* clean (111) facet of Cu, reaction [C6H5S]* + Ru(tmm)(CO)3 → [C6H5S]Ru(tmm)(CO)2* + CO (Ru(tmm)(CO)3 = tricarbonyl(trimethylenemethane)ruthenium) at a full inhibitor layer of benzenethiol (bound by PhSH → C6H5S* + ½ H2; 5.4 per nm²), slab cell with a surface area of 1.48 nm²: rev-vdW-DF2//r2SCAN+rVV10 (remark: not checked against measurements; from a constrained structure, not a true saddle) apparent activation energy relative to the separated reactants 9.38 eV, barrier height measured from the adsorbed state 9.74 eV
* amorphous Al2O3 with 7.2 OH per nm², reaction O-[C2H6ClSi]* + MoO2Cl2 → O-MoOCl2(O[C2H6ClSi])* at a full inhibitor layer of dichlorodimethylsilane (bound by SiMe2Cl2 + H* → SiC2H6Cl* + HCl; 3.6 per nm²), less one molecule per cell,, 1.11 nm² cell: optB88-vdW//r2SCAN+rVV10 (remark: not checked against measurements; one patch of a glass that a learned potential made; the slab has a lower form) apparent activation energy relative to the separated reactants 0.14 eV, barrier height measured from the adsorbed state 0.94 eV, E(adsorbed products) − E(separated reactants) -1.16 eV
* amorphous SiO2 surface with an OH density of 4.1 nm⁻², reaction O-H* + Ru(EtCp)(dmpd) → O-Ru(EtCp)* + Hdmpd (Ru(EtCp)(dmpd) = (2,4-dimethylpentadienyl)(ethylcyclopentadienyl)ruthenium) at a full inhibitor layer of butylphosphonic acid (bound by BuPO3H2 + OH* → PC4H10O3* + H2O; 3.4 per nm²), less one molecule per cell,, slab cell with a surface area of 1.45 nm²: optB88-vdW//r2SCAN+rVV10 (remark: not checked against measurements; an unconfirmed saddle; one patch of a glass that a learned potential made; the slab has a lower form) apparent activation energy relative to the separated reactants 0.27 eV, barrier height measured from the adsorbed state 1.59 eV, ΔE_TS, inhibited minus uninhibited surface, each at its best site 1.10 eV
* bare Mo(110), reaction Hf(NMe2)4 → Hf(NMe2)3* + NMe2* (Hf(NMe2)4 = tetrakis(dimethylamido)hafnium) at a full inhibitor layer of trimethoxy(propyl)silane (bound by Si(nPr)(OMe)3 → SiC5H13O2* + CH2O* + ½ H2; 2.0 per nm²), 1.54 nm² cell: rev-vdW-DF2//r2SCAN+rVV10 (remark: not checked against measurements; an unconfirmed saddle; the inhibitors move aside, over an unknown barrier) apparent activation energy relative to the separated reactants 1.05 eV, barrier height measured from the adsorbed state 1.70 eV, ΔE_TS, inhibited minus uninhibited surface, each at its best site 3.79 eV
* clean (110) facet of W, reaction MoCl5 → MoCl4* + Cl* at a full inhibitor layer of 2,2,6,6-tetramethyl-3,5-heptanedione (enol) (bound by Hthd → C11H19O2* + ½ H2; 1.3 per nm²), slab cell with a surface area of 1.48 nm²: rev-vdW-DF2//r2SCAN+rVV10 (remark: not checked against measurements; from a constrained structure, not a true saddle) apparent activation energy relative to the separated reactants -3.57 eV, ΔE_TS, inhibited minus uninhibited surface, each at its best site 2.57 eV
* amorphous HfO2 surface with an OH density of 6.7 nm⁻², reaction O-H* + Hf(NMe2)4 → O-Hf(NMe2)3* + HNMe2 (Hf(NMe2)4 = tetrakis(dimethylamido)hafnium) at a full inhibitor layer of trichloro(propyl)silane (bound by Si(nPr)Cl3 + H* → SiC3H7Cl2* + HCl; 2.5 per nm²), slab cell with a surface area of 1.19 nm²: rev-vdW-DF2//r2SCAN+rVV10 (remark: not checked against measurements; a higher saddle may lie on the way; a surface atom is drawn up, over an unknown barrier; an unconfirmed saddle; one patch of a glass that a learned potential made) apparent activation energy relative to the separated reactants 1.21 eV, barrier height measured from the adsorbed state 1.97 eV, ΔE_TS, inhibited minus uninhibited surface, each at its best site 2.88 eV
* clean (0001) facet of Ru, reaction Ru(dmbd)(CO)3 → C9H9O3Ru* + H* (by C-H scission; Ru(dmbd)(CO)3 = tricarbonyl(2,3-dimethylbutadiene)ruthenium) at a full inhibitor layer of (dimethylamino)trimethylsilane (bound by SiMe3(NMe2) → SiC5H14N* + ½ H2; 1.9 per nm²), slab cell with a surface area of 1.57 nm²: r2SCAN+rVV10 (remark: not checked against measurements; the inhibitors move aside, over an unknown barrier) apparent activation energy relative to the separated reactants 0.60 eV, barrier height measured from the adsorbed state 1.16 eV, ΔE_TS, inhibited minus uninhibited surface, each at its best site 4.46 eV, E(adsorbed products) − E(separated reactants) -0.30 eV
* β-Si3N4(0001) with 6.0 OH/nm² and 6.0 NH/nm², reaction O-H* + Ru(EtCp)2 → O-Ru(EtCp)* + EtCpH (Ru(EtCp)2 = bis(ethylcyclopentadienyl)ruthenium) at a full inhibitor layer of (dimethylamino)trimethylsilane (bound by SiMe3(NMe2) + H* → SiC3H9* + C2H7N; 2.0 per nm²), slab cell with a surface area of 1.50 nm²: r2SCAN+rVV10 (remark: not checked against measurements; an unconfirmed saddle; the slab has a lower form) apparent activation energy relative to the separated reactants 2.76 eV, barrier height measured from the adsorbed state 3.40 eV, ΔE_TS, inhibited minus uninhibited surface, each at its best site 1.90 eV
* clean (0001) facet of Co, reaction MoOCl4 → MoOCl3* + Cl*, slab cell with a surface area of 0.84 nm²: r2SCAN+rVV10 (remark: this method missed its lab check on barriers; a lower path may exist; its electronic state is in doubt) apparent activation energy relative to the separated reactants -4.01 eV
* hydroxylated wurtzite ZnO(0001), with 5.6 bridging OH per nm², reaction O-H* + Sn(OMe)4 → O-Sn(OMe)3* + MeOH (first ligand exchange), 1.08 nm² cell: ωB97M-V//r2SCAN+rVV10 (remark: r2SCAN+rVV10 missed its lab check on barriers; the polar slab has an unscreened field) TS energy vs. separated reactants -2.46 eV, E_b,rev referenced to the adsorbed products 0.13 eV
* pristine (100) surface of TiN, reaction RuO4 → RuO3* + O* at a full inhibitor layer of CF3COOH (bound by CF3COOH → C2O2F3* + ½ H2; 5.6 per nm²), less one molecule per cell,, slab cell with a surface area of 1.78 nm²: optB88-vdW//r2SCAN+rVV10 (remark: not checked against measurements) apparent activation energy relative to the separated reactants -2.87 eV, barrier height measured from the adsorbed state 0.91 eV, ΔE_TS, inhibited minus uninhibited surface, each at its best site 3.20 eV, E(adsorbed products) − E(separated reactants) -3.12 eV
* unmodified α-MoO3(010) surface, ligand transfer O* + BBr3 → O-BBr2* + Br*, which hands Br to a top Mo atom (originally bonded to 6 O), A = 1.29 nm² per surface cell: r2SCAN+rVV10 (remark: not checked against measurements; a higher saddle may lie on the way; the saddle covers only a later part of the step; the slab may be too thin) E_TS relative to the separated reactants 0.08 eV
* hydroxylated monoclinic ZrO2(-111), with 4.5 bridging OH per nm², reaction Ru(tmm)(CO)3 → Ru(tmm)(CO)2* + CO (Ru(tmm)(CO)3 = tricarbonyl(trimethylenemethane)ruthenium) at a full inhibitor layer of butanethiol (bound by BuSH + OH* → C4H9S* + H2O; 3.0 per nm²), less one molecule per cell,, 1.33 nm² cell: r2SCAN+rVV10 (remark: not checked against measurements; from a constrained structure, not a true saddle; the constraint may raise the top) apparent activation energy relative to the separated reactants 0.93 eV, barrier height measured from the adsorbed state 1.89 eV, ΔE_TS, inhibited minus uninhibited surface, each at its best site 0.23 eV